r2SCAN meta-GGA run on P1 Si1 in Pm, no. 6 finished: magnetic moment = 0.0 μB/atom